crystal & system & functional & result \\
\hline
sapphire (Al2O3) & Al-site Ce, net charge +1 e & DFT (r2SCAN) & distance from Ce to O (the 3 nearest O) 2.06 Å; stretching force constant between Ce and O (the 3 nearest O) 15.3 eV/Å²; distance from Ce to O (the 4th to 6th nearest O) 2.34 Å; stretching force constant between Ce and O (the 4th to 6th nearest O) 3.6 eV/Å² \\
rocksalt MgO & Mg-site Ce, net charge +2 e & DFT (PBEsol) & distance from Ce to O (the 6 nearest O) 2.18 Å; stretching force constant between Ce and O (the 6 nearest O) 8.5 eV/Å² \\